1. Ti at the coincidence interface of Mo(110) with Ti-terminated TiN(111), one solute atom per 0.98 nm², matched at 14:13 surface cells, rotated by 0.8°, TiN strained by 0.2% and -2.7%: r2SCAN (remark: not checked against measurements; an idealized interface, with no sites tried inside the TiN) surface segregation energy E_seg^surf relative to substitution in bulk Mo, solute on the TiN fracture surface (negative if bound) 1.39 eV
2. O dangling bond (backed by one Si) near the interface of SiO2 on Si(111), 4.2 Å into the amorphous SiO2 from interface 1, Fermi level at the VBM of Si, against H2 molecules: HISS (remark: one site in one model; the defect moves or rebonds away from this site; not checked against measurements) formation energy starting from the H-saturated site, charge state q = +1 0.11 eV
3. wurtzite AlN (P63mc, No. 186), antisite N on the Al sublattice, charge -3, spin 1/2, about C1 symmetry, nucleus: Al with 4 N at 1.81 to 1.90 Å, 2.89 Å from the atom with the most spin: HSE06 ∫(ρ↑ − ρ↓) dV over the atom's Voronoi cell 0.017 electrons, s-orbital spin population in the atom's PAW sphere -0.002 electrons, atomic d spin population ρ_d (PAW sphere) 0.007 electrons
4. pristine C54 TiSi2(001), C atom (bonded to 3 H and Ga, and to Ti of the surface; one of 2 alike) of intact adsorbed GaMe3, coverage 0.64 per nm²: r²SCAN on r²SCAN+rVV10 geometries (remark: the thin slab distorts; the surface is metastable, as it has a lower form; at best metastable, as a reacted form is lower) C Bader charge (ground state) -0.54 e, Bader charge of C with the core hole (hole charge included) -1.24 e, core-hole-induced increase in the adsorbate's Bader electron count (overestimates CT) 0.51
5. V grown pseudomorphically on Pt(110): rev-vdW-DF2 (remark: the same calculation in r2SCAN+rVV10 missed its lab check on wetting; the program warned about an electronic state) monolayer binding energy per adatom, relative to atoms in vacuum, for the first ML (> 0 if bound) 6.40 eV
6. amorphous indium gallium zinc oxide (In:Ga:Zn = 2:3:1 in atomic ratio) with interstitial oxygen, at a site where it rests at charge 0 as a peroxide ion, with O bonded to Ga at 1.91 Å, In at 2.13 Å, and O bonded to Zn at 2.05 Å, In at 2.25 Å, In at 2.62 Å: r2SCAN (remark: a learned potential made the glass; not checked against measurements, and a related check on crystals missed; the RPA puts such levels lower in energy; one site in one model) charge-state transition level (0/2-) under the CBM 0.93 eV
7. amorphous In-Ga-Zn oxide (In:Ga:Zn = 1:3:2), O atom (bonded to 1 Ga and 2 Zn at 1.81 to 1.88 Å), defect-free, quenched sample 4: r2SCAN (remark: such values missed their lab check; a learned potential made the glass) ¹⁷O C_Q 4.97 MHz, asymmetry parameter of the nuclear quadrupole interaction 0.38
8. 2H-WS2, As in an interstitial position: DD-RSH-CAM (remark: a lower state may be missing; this method missed its lab check) max. stable charge state q 2 e, lower end of the stable charge-state range -1 e
9. gaseous SnCl2(OiPr), name: dichloro(isopropoxo)tin: ωB97M-V//ωB97X-D3(BJ) energy of the relaxed anion relative to the anion at the neutral geometry -0.90 eV
10. polar orthorhombic (Pca21) ZrO2 with Al on 12.5% of the cation sites, Ti on 6.25% of the cation sites and compensating vacancies on 3.12% of the O sites, stress-free, one quasi-random Zr26Al4Ti2O62 cell, uniform polarization reversal with the polar and spacer layers swapping roles: r²SCAN+rVV10 (remark: not checked against measurements) transition-state energy for polarization switching, relative to the initial polar state 20.9 meV per formula unit, ΔE between final and initial polarization states, E_final − E_initial, with dopants kept on their original sites 1.2 meV per formula unit, P_s along c (ΔP/2) 39.5 μC/cm2
11. the gas-phase ion-pair formation e⁻ + Si(NMe2)3(OEt) → Si(NMe2)3⁺ + OEt⁻ + e⁻: ωB97M-V//ωB97X-D3(BJ) (remark: not checked against measurements) minimum energy thermochemically required for the reaction at 0 K 8.46 eV
12. amorphous 4:1:1 indium-gallium-zinc oxide, O atom (neighbours Ga at 1.82 Å (which has 4 O), In at 2.11 Å (6 O), In at 2.34 Å (6 O)), defect-free, quenched sample 3: HSE06 ΔSCF on r²SCAN geometries (remark: not checked against measurements; a learned potential made the glass) O 1s BE shift vs. mean O BE of the defect-free film -0.20 eV
13. quartz (SiO2) (P3221, No. 154), defect pair of substitutional B on the Si site and substitutional Ge on the Si site, charge +1, spin 1, about C1 symmetry, nucleus: Si with 4 O at 1.59 to 1.69 Å, 1.69 Å from the atom with the most spin: HSE06 (remark: HSE06, which gave the structure, may spread the hole too far; the isotropic part lacks core polarization) isotropic ²⁹Si hyperfine parameter A_iso 10.8 MHz, silicon-29 dipolar hyperfine coupling constant (A∥ − A_iso)/2 -0.40 MHz
14. amorphous ternary oxide containing indium and gallium in a mole ratio of 1 to 5, O atom (bonded to 1 In and 2 Ga; 3.16 Å from the defect) at interstitial H (charge +1; as a hydroxyl; nearest metals In at 2.4 Å, Ga at 2.5 Å, In at 2.6 Å, Ga at 3.0 Å and Ga at 3.4 Å): r2SCAN (remark: such values missed their lab check; a learned potential made the glass) ¹⁷O C_Q 4.04 MHz, asymmetry parameter of the nuclear quadrupole interaction 0.34
15. clean Si(100)-p(2×2) with buckled dimers, surface Si atom (bonded to 3 Si, and to N of the adsorbate; 0.4 Å below the adsorbate-free surface's top heavy atom; one of 2 alike) beside intact adsorbed Zr(NMe2)4, coverage 0.85 per nm²: PBEsol ΔSCF on r²SCAN+rVV10 geometries (remark: its lab check passed, but had no case like this) Si 2p3/2 binding energy (referenced to the vacuum level of the adsorbate-free surface, calibrated to one measured line) 104.77 eV, Si 2p3/2 binding energy shift relative to the substrate peak 0.43 eV
16. gaseous InMe(SH)⁺, singlet, cation of: methyl(sulfanyl)indium: ωB97X-D3(BJ) In–C distance 2.084 Å, In–S distance 2.286 Å, C–In–S valence angle 178 degrees
17. O-vacancy defect near the interface of an amorphous Al2O3 film on amorphous In3GaZn2O8, 3.2 Å into the amorphous Al2O3 from interface 2, at a site bonded to 3 Al: r2SCAN (remark: one site in one model; one charge is only metastable; the same calculation in HSE06 missed its lab check) ε(+1/0) − E_VBM, a-In3GaZn2O8 2.00 eV
18. bixbyite In2O3 (Ia-3, No. 206), defect pair of substitutional F on the O site and substitutional Mg on the In site, charge +1, spin 1/2, on the In site with 6 O at a mean 2.18 Å, about C1 symmetry, nucleus: In with 5 O at 2.08 to 2.19 Å, 2.57 Å from the atom with the most spin: r²SCAN on HSE06 geometries (remark: the isotropic part lacks core polarization) indium-115 isotropic HFC constant -215 MHz, b(¹¹⁵In) (A∥ = a + 2b) 1.18 MHz
19. gaseous MnCl(CO)2, name: dicarbonylchloromanganese: ωB97M-V without VV10//ωB97X-D3(BJ) dipole moment 4.06 D
20. SiH2/Rh(111), clean surface, coverage 1.01 per nm², reacted: split into SiH (on Rh) and H (on Rh), 1 Si-H bond opened: rev-vdW-DF2 (remark: the same calculation in r2SCAN+rVV10 missed its lab check; other products may be lower) reactive adsorption energy from the gas (negative if exothermic) -4.92 eV
21. Ir/TiN/Ir trilayer of fcc Ir(111) and rock-salt TiN(001), the TiN being 6 atomic planes thick, listed from the bottom up, matched at 16:11:16 surface cells, strained by up to 2.4%, each crystal's close-packed rows turned from the last one's by 4° then 4°, the two leads twinned: PBEsol (remark: the same calculation in r2SCAN missed its lab check; an idealized interface) interfacial adhesion energy of the top Ir on TiN 2.23 J/m²
22. exchange equilibrium [TiO(C2O4)(OH)2]^2- + C2H2O4 <=> [Ti(C2O4)2(OH)2]^2- + H2O in aqueous medium, ligand, in any protonation state: oxalate: r²SCAN-D4/SMD//B3LYP-D4 with 12 explicit outer waters (remark: not checked against measurements, and ωB97M-V/SMD's mean absolute error on binding constants is 1.8 log units) log10 equilibrium constant (25 °C) 12.5
23. adsorbate-free W(110), C atom (in C4H12N2Sn; bonded to 3 H and N; one of 4 alike) of reacted Sn(NMe2)4 (split into C4H12N2Sn (on W) and 2 × C2H6N (on W)), coverage 0.88 per nm²: r²SCAN ΔSCF on r²SCAN+rVV10 geometries (remark: not checked against measurements; other products may be lower; the hole is probably overscreened in this small cell; a charge-transfer final state, so the main line may lie higher) C 1s BE shift vs. C bonded to 3 H and N in Sn(NMe2)4(g) (WF of adsorbate-free surface added) 0.08 eV, final-state (screening) part of the C 1s shift (relative to C bonded to 3 H and N in gaseous Sn(NMe2)4, after adding the adsorbate-free surface's work function) -1.53 eV
24. bare Mo(110), reaction HfCl4 → HfCl4* (between the inhibitors) at a full inhibitor layer of (dimethylamino)trimethylsilane (bound by SiMe3(NMe2) → SiC5H14N* + ½ H2; 2.0 per nm²), 1.54 nm² cell: rev-vdW-DF2//r²SCAN+rVV10 (remark: not checked against measurements; the inhibitors move aside, over an unknown barrier) ΔE_rxn (separated reactants → adsorbed products) -1.45 eV